Computed values

When GB diffusion of As in the Σ5 (310)[001] symmetric tilt GB of fcc Cu is calculated with DFT-PBEsol (remark: the same calculation in r2SCAN missed its lab check), the activation energy for migration of the As–vacancy pair on Cu sites along [001] is 0.69 eV, the activation energy for migration of the As–vacancy pair on Cu sites along [1-30] is 0.92 eV, the Em of the As interstitial/interstitialcy along [001] is 0.52 eV and the Em of the As interstitial/interstitialcy along [1-30] is 0.87 eV.